Calculated properties

ilmenite-type ZnTiO₃, vanadium-for-Zn substitution, 7.14% V doping / r²SCAN50 (remark: doubtful) / computed widest gap near the Fermi level 5.869 eV [experiment: undoped ZnTiO3 (R-3): band gap = 3.1 eV]